Q: What does DFT-r2SCAN give for V2WPt8 (space group C2/m)?
A: The shear modulus is 112 GPa, the Young's modulus is 294 GPa, the Poisson ratio is 0.31, the density is 18.7 g/cm³, the hydrostatic bulk modulus is 260 GPa and the universal anisotropy index is 0.45.

Q: What does DFT-r2SCAN give for La2MgPd2 (space group P4/mbm, tetragonal)?
A: The shear modulus is 22.7 GPa, the Young's modulus is 60.9 GPa, the Poisson ratio is 0.34, the density is 6.83 g/cm³, the hydrostatic bulk modulus is 64.9 GPa and the universal anisotropy index is 0.56.

Q: What does r2SCAN+rVV10 give for La3PS2 (space group Immm, orthorhombic)?
A: The shear modulus is 46.8 GPa, the Young's modulus is 118 GPa, the Poisson ratio is 0.26, the density is 5.44 g/cm³, the hydrostatic bulk modulus is 83.8 GPa and the universal anisotropy index is 1.5.

Q: What does r2SCAN+U give for NiPtSbO6 (space group P42nm, tetragonal)?
A: The shear modulus is 90.3 GPa, the Young's modulus is 237 GPa, the Poisson ratio is 0.31, the density is 7.98 g/cm³, the hydrostatic bulk modulus is 208 GPa and the universal anisotropy index is 2.0.